Calculated properties

| formula | case | functional | remark | result |
|---|---|---|---|---|
| Si(110) slab with H atoms on the remaining surface sites | band of the antisymmetric Si-H stretch of SiH2 bonded to Cl and Si (one mode per cell) at the reacting site after the step SiH2Cl2(g) → SiH2Cl* + Cl* (at two bonded surface atoms (bare Si and bare Si)), 1.3 nm² surface cell | r2SCAN+rVV10 | the product may have lower forms | ω$_{harm}$ 2238 cm⁻¹; Morse estimate of the anharmonic vibrational wave number 2160 cm⁻¹; vibrational wavenumber in the harmonic approximation with hydrogen exchanged for deuterium 1618 cm⁻¹ |
| Q³ α-cristobalite SiO$_2$(101) surface (4.9 SiOH nm⁻²) | band of the wag of CH2 bonded to C and N (mixed with the umbrella of CH3 bonded to C; 3 modes per cell) at the reacting site after the step O-H* + Hf(NEtMe)4 → O-Hf(NEtMe)3* + HNEtMe, 1.6 nm² surface cell | r2SCAN+rVV10 | such values missed their lab check in r2SCAN+rVV10; the product may have lower forms | intensity-weighted ⟨ν̃_harm⟩ 1374 cm⁻¹ |